We ran RPBE//rev-vdW-DF2 on TaCl5 adsorbed on Al-terminated Al3Ta(110) precovered with 3.6 CH3CH(CH2)CH3 per nm² (1.4 nm² cell) (remark: a rough estimate, and no saddle; the path's top lies elsewhere) and found that its energy to press the molecule through the layer, relative to the gas is 3.41 eV.
When Al(C₂H₅)₃* on Al-terminated θ-CuAl₂(001) with 6.2 I* per nm² already present (supercell area of 1.46 nm²) is calculated with RPBE//rev-vdW-DF2 (remark: a rough estimate, and no saddle), the energy to press the molecule through the layer, relative to the gas is 3.25 eV.